Computed values

r2SCAN+rVV10//rev-vdW-DF2 predicts that Mo(CO)6(g) + Si2H6(g) → MoSi2(s) + 6 CO(g) + 3 H2(g) (remark: this method missed its lab check, putting depositions too far uphill) has an electronic reaction energy of 3.29 eV, a reaction free energy with each gas at 1 bar (200 °C) of -1.41 eV, a reaction free energy with each gas at 1 bar (300 °C) of -2.30 eV and a reaction free energy with each gas at 1 bar (400 °C) of -3.18 eV.
optB88-vdW//rev-vdW-DF2 gives the molybdenum film growth reaction Mo(PF3)6(g) + 18 CH3CH2OH(g) → Mo(s) + 18 CH3CHO(g) + 6 PH3(g) + 18 HF(g) (remark: this method missed its lab check, putting depositions too far uphill) an electronic reaction energy of 27.52 eV, a reaction free energy with each gas at 1 bar (200 °C) of 6.78 eV, a reaction free energy with each gas at 1 bar (300 °C) of 3.22 eV and a reaction free energy with each gas at 1 bar (400 °C) of -0.35 eV.
optB88-vdW//rev-vdW-DF2 predicts that the reaction 2 RuCp2(g) + 3 SiH4(g) → Ru2Si3(s) + 10 C2H2(g) + 6 H2(g) (remark: this method missed its lab check, putting depositions too far uphill) has an electronic reaction energy of 17.23 eV, a reaction free energy with each gas at 1 bar (200 °C) of 8.05 eV, a reaction free energy with each gas at 1 bar (300 °C) of 6.35 eV and a reaction free energy with each gas at 1 bar (400 °C) of 4.63 eV.
optB88-vdW//rev-vdW-DF2 predicts that the reaction Ti(CH3CH(CH3)O)4(g) + 3 Al(CH3CH(CH2)CH3)3(g) → Al3Ti(s) + 9 CH3C(CH2)CH3(g) + 4 CH3C(CH3)O(g) + 13/2 H2(g) (remark: this method missed its lab check, putting depositions too far uphill) has an electronic reaction energy of 12.51 eV, a reaction free energy with each gas at 1 bar (200 °C) of -0.51 eV, a reaction free energy with each gas at 1 bar (300 °C) of -2.81 eV and a reaction free energy with each gas at 1 bar (400 °C) of -5.12 eV.
rev-vdW-DF2 gives the reaction Ru(acac)3(g) + SiCl4(g) + 25/2 H2(g) → RuSi(s) + 15/2 C2H4(g) + 4 HCl(g) + 6 H2O(g) (acac: acetylacetonate) (remark: this method missed its lab check, putting depositions too far uphill) an electronic reaction energy of 2.36 eV, a reaction free energy with each gas at 1 bar (200 °C) of -0.18 eV, a reaction free energy with each gas at 1 bar (300 °C) of -0.96 eV and a reaction free energy with each gas at 1 bar (400 °C) of -1.69 eV.
optB88-vdW//rev-vdW-DF2 predicts that the reaction 1/4 Ni2Si(s) + SiHCl3(g) → 1/2 NiSi(s) + 3/4 SiCl4(g) + 1/2 H2(g) (remark: not checked against measurements) has an electronic reaction energy of -0.07 eV, a reaction free energy with each gas at 1 bar (200 °C) of -0.13 eV, a reaction free energy with each gas at 1 bar (300 °C) of -0.14 eV and a reaction free energy with each gas at 1 bar (400 °C) of -0.15 eV.
RPBE//rev-vdW-DF2 gives the reaction 3 MoH2Cp2(g) + SiH3CH3(g) → Mo3Si(s) + 31/5 CpH(g) + 12/5 H2(g) (remark: this method missed its lab check, putting depositions too far uphill) an electronic reaction energy of -0.62 eV, a reaction free energy with each gas at 1 bar (200 °C) of -3.95 eV, a reaction free energy with each gas at 1 bar (300 °C) of -4.65 eV and a reaction free energy with each gas at 1 bar (400 °C) of -5.32 eV.
r2SCAN+rVV10//rev-vdW-DF2 gives the reaction Ni(dmap)2(g) + SiH2Cl2(g) → NiSi(s) + 2 CH3N(CH3)CH2C(CH3)O(g) + H2(g) + 2 HCl(g) (dmap: 1-dimethylamino-2-propoxide) (remark: this method missed its lab check, putting depositions too far uphill) an electronic reaction energy of 1.91 eV, a reaction free energy with each gas at 1 bar (200 °C) of -0.91 eV, a reaction free energy with each gas at 1 bar (300 °C) of -1.42 eV and a reaction free energy with each gas at 1 bar (400 °C) of -1.93 eV.
rev-vdW-DF2 predicts that the reaction IrH(PF3)4(g) + SiH3N(CH3)2(g) → IrSi(s) + HN(CH3)2(g) + 4 PF3(g) + 3/2 H2(g) (remark: this method missed its lab check, putting depositions too far uphill) has an electronic reaction energy of 0.75 eV, a reaction free energy with each gas at 1 bar (200 °C) of -2.63 eV, a reaction free energy with each gas at 1 bar (300 °C) of -3.28 eV and a reaction free energy with each gas at 1 bar (400 °C) of -3.91 eV.
r2SCAN+rVV10//rev-vdW-DF2 gives the reaction Rh(C2H4)2(acac)(g) + 14 HCOOH(g) → Rh(s) + 23 CO(g) + 29/2 H2(g) + 7 H2O(g) (acac: acetylacetonate) (remark: this method missed its lab check, putting depositions too far uphill) an electronic reaction energy of 27.93 eV, a reaction free energy with each gas at 1 bar (200 °C) of 3.92 eV, a reaction free energy with each gas at 1 bar (300 °C) of -0.20 eV and a reaction free energy with each gas at 1 bar (400 °C) of -4.33 eV.
r2SCAN+rVV10//rev-vdW-DF2 predicts that the reaction Pt(CH3)3Cp(g) + SiH3N(CH3)2(g) → PtSi(s) + CpH(g) + CH3NCH2(g) + 3/2 C2H4(g) + 3 H2(g) (remark: this method missed its lab check, putting depositions too far uphill) has an electronic reaction energy of 0.51 eV, a reaction free energy with each gas at 1 bar (200 °C) of -2.67 eV, a reaction free energy with each gas at 1 bar (300 °C) of -3.22 eV and a reaction free energy with each gas at 1 bar (400 °C) of -3.77 eV.
rev-vdW-DF2 predicts that the reaction Co(EtCp)2(g) + 2 Al(CH3)2Cl(g) + 11/2 H2(g) → CoAl(s) + Al(CH3)Cl2(g) + 7 C2H4(g) + 2 CH3(g) + CH4(g) (remark: this method missed its lab check, putting depositions too far uphill) has an electronic reaction energy of 3.83 eV, a reaction free energy with each gas at 1 bar (200 °C) of 1.86 eV, a reaction free energy with each gas at 1 bar (300 °C) of 1.37 eV and a reaction free energy with each gas at 1 bar (400 °C) of 0.90 eV.
rev-vdW-DF2 predicts that the reaction Ir(C2H4)2Cp(g) + 6 chd(g) → Ir(s) + 7 C6H6(g) + 7/2 H2(g) + 3 CH4(g) (chd: 1,3-cyclohexadiene) (remark: this method missed its lab check, putting depositions too far uphill) has an electronic reaction energy of -5.56 eV, a reaction free energy with each gas at 1 bar (200 °C) of -10.05 eV, a reaction free energy with each gas at 1 bar (300 °C) of -10.80 eV and a reaction free energy with each gas at 1 bar (400 °C) of -11.57 eV.
r2SCAN+rVV10//rev-vdW-DF2 gives the reaction 3 Ir(Me-amd)(CO)2(g) + 5/2 Si2H6(g) → Ir3Si5(s) + 3 CH3CHNCH3(g) + 3 HCN(g) + 6 CO(g) + 9 H2(g) (Me-amd: N,N'-dimethylacetamidinate) (remark: this method missed its lab check, putting depositions too far uphill) an electronic reaction energy of 3.42 eV, a reaction free energy with each gas at 1 bar (200 °C) of -7.13 eV, a reaction free energy with each gas at 1 bar (300 °C) of -9.04 eV and a reaction free energy with each gas at 1 bar (400 °C) of -10.95 eV.
optB88-vdW//rev-vdW-DF2 predicts that the reaction TaF5(g) + 13/2 SiH2I2(g) → TaSi2(s) + 5/4 SiF4(g) + 13/4 SiI4(g) + 13/2 H2(g) (remark: this method missed its lab check, putting depositions too far uphill) has an electronic reaction energy of -2.37 eV, a reaction free energy with each gas at 1 bar (200 °C) of -3.50 eV, a reaction free energy with each gas at 1 bar (300 °C) of -3.70 eV and a reaction free energy with each gas at 1 bar (400 °C) of -3.91 eV.
rev-vdW-DF2 predicts that the reaction RuCl2(CO)3(g) + 4 Al(CH3)3(g) → RuAl2(s) + 2 Al(CH3)2Cl(g) + 3 CO(g) + 8 CH3(g) (remark: this method missed its lab check, putting depositions too far uphill) has an electronic reaction energy of 12.10 eV, a reaction free energy with each gas at 1 bar (200 °C) of 6.20 eV, a reaction free energy with each gas at 1 bar (300 °C) of 5.14 eV and a reaction free energy with each gas at 1 bar (400 °C) of 4.10 eV.
RPBE//rev-vdW-DF2 gives the reaction 2 Mo(s) + B2H6(g) → 2 MoB(s) + 3 H2(g) (remark: not checked against measurements) an electronic reaction energy of -1.76 eV, a reaction free energy with each gas at 1 bar (200 °C) of -3.09 eV, a reaction free energy with each gas at 1 bar (300 °C) of -3.29 eV and a reaction free energy with each gas at 1 bar (400 °C) of -3.50 eV.
optB88-vdW//rev-vdW-DF2 predicts that the reaction Al(C2H5)3(g) + RuO4(g) → RuAl(s) + 3/2 C2H4(g) + 3/2 C2H6(g) + 2 O2(g) (remark: this method missed its lab check, putting depositions too far uphill) has an electronic reaction energy of 2.50 eV, a reaction free energy with each gas at 1 bar (200 °C) of 0.52 eV, a reaction free energy with each gas at 1 bar (300 °C) of 0.12 eV and a reaction free energy with each gas at 1 bar (400 °C) of -0.26 eV.
rev-vdW-DF2 predicts that the reaction 1/2 [ScCl3]2(g) + 9 Al(CH3)2Cl(g) → Al3Sc(s) + 6 Al(CH3)Cl2(g) + 12 CH3(g) (remark: this method missed its lab check, putting depositions too far uphill) has an electronic reaction energy of 22.42 eV, a reaction free energy with each gas at 1 bar (200 °C) of 16.34 eV, a reaction free energy with each gas at 1 bar (300 °C) of 15.30 eV and a reaction free energy with each gas at 1 bar (400 °C) of 14.26 eV.
RPBE//rev-vdW-DF2 predicts that the reaction 5 MoO2Cl2(g) + 22 SiHCl3(g) → Mo5Si3(s) + 19 SiCl4(g) + H2(g) + 10 H2O(g) (remark: this method missed its lab check, putting depositions too far uphill) has an electronic reaction energy of -4.52 eV, a reaction free energy with each gas at 1 bar (200 °C) of -3.00 eV, a reaction free energy with each gas at 1 bar (300 °C) of -2.97 eV and a reaction free energy with each gas at 1 bar (400 °C) of -2.93 eV.
RPBE//rev-vdW-DF2 gives the reaction 2 Ni(acac)2(g) + SiHCl3(g) + 15 H2(g) → Ni2Si(s) + 10 C2H4(g) + 3 HCl(g) + 8 H2O(g) (acac: acetylacetonate) (remark: this method missed its lab check, putting depositions too far uphill) an electronic reaction energy of -0.86 eV, a reaction free energy with each gas at 1 bar (200 °C) of -3.37 eV, a reaction free energy with each gas at 1 bar (300 °C) of -4.24 eV and a reaction free energy with each gas at 1 bar (400 °C) of -5.04 eV.
RPBE//rev-vdW-DF2 predicts that the gas-to-solid reaction forming one NiSi2(s) from Ni(CH2CHCH2)2(g) and 6 SiH2I2(g), with 4 SiHI3(g), 2 CH3CHCH2(g) and 3 H2(g) as by-products (remark: this method missed its lab check, putting depositions too far uphill) has an electronic reaction energy of -2.51 eV, a reaction free energy with each gas at 1 bar (200 °C) of -3.38 eV, a reaction free energy with each gas at 1 bar (300 °C) of -3.57 eV and a reaction free energy with each gas at 1 bar (400 °C) of -3.78 eV.
optB88-vdW//rev-vdW-DF2 gives the reaction Ru(cymene)(chd)(g) + 21 H2(g) → Ru(s) + 16 CH4(g) (chd: 1,3-cyclohexadiene, cymene: p-cymene) (remark: this method missed its lab check, putting depositions too far uphill) an electronic reaction energy of -15.83 eV, a reaction free energy with each gas at 1 bar (200 °C) of -10.56 eV, a reaction free energy with each gas at 1 bar (300 °C) of -10.07 eV and a reaction free energy with each gas at 1 bar (400 °C) of -9.52 eV.
r2SCAN+rVV10//rev-vdW-DF2 gives the reaction TaI5(g) + 7/3 [AlI3]2(g) + 7 H2(g) → Al3Ta(s) + 5/3 AlI3(g) + 14 HI(g) (remark: this method missed its lab check, putting depositions too far uphill) an electronic reaction energy of 13.25 eV, a reaction free energy with each gas at 1 bar (200 °C) of 8.88 eV, a reaction free energy with each gas at 1 bar (300 °C) of 8.08 eV and a reaction free energy with each gas at 1 bar (400 °C) of 7.29 eV.